Calculated properties

Ca₄MgSe₅ (R3̄m), V_Se⁰ (site 2 of 3), simulation box of 40 atoms
functional: DFT-HSE06
calculated widest gap near the Fermi level: 1.759 eV
calculated gap between filled and empty levels: 0.918 eV

CdGa₂SiO₆ (P3̄m1), V_O⁰ (next to 3 Si), simulation box of 40 atoms
functional: vdW-DF3-opt2
calculated widest gap near the Fermi level: 0.243 eV
calculated gap between filled and empty levels: 0.243 eV

Sc2In3AlN6 (P31m), O substituting for N (next to 3 In and 1 Sc), 5.56% O
functional: DFT-HSE06
calculated widest gap near the Fermi level: 2.156 eV
calculated gap between filled and empty levels: 0.000 eV

Na₄Au₂AsSb (Amm2), V_Sb⁰, simulation box of 32 atoms
functional: DFT-HSE06
calculated widest gap near the Fermi level: 0.754 eV
calculated gap between filled and empty levels: 0.000 eV

Ga₉TeSe₅S₃ (P31m), two solute atoms near each other
functional: B1WC
calculated widest gap near the Fermi level: 1.734 eV
calculated gap between filled and empty levels: 1.734 eV

YScCSe (R3m), Sc_Y⁰, simulation box of 64 atoms
functional: DFT-HSE06
calculated widest gap near the Fermi level: 0.756 eV
calculated gap between filled and empty levels: 0.756 eV

Ra₂MgSb₂ (Ibam), Sn_Sb, substituted fraction x = 1/12
functional: HSE12s
calculated widest gap near the Fermi level: 0.420 eV
calculated gap between filled and empty levels: 0.420 eV
net spin moment of the cell: 1 μB
largest spin moment on one atom: 0.281 μB

Al₃B₅N₅P₃ (Cm), V_Al⁰ (site 3 of 3), simulation box of 32 atoms
functional: vdW-DF2
remark: doubtful: the moment doesn't fit the electron count, so bands are partly filled on this k-mesh
calculated widest gap near the Fermi level: 0.875 eV
calculated gap between filled and empty levels: 0.000 eV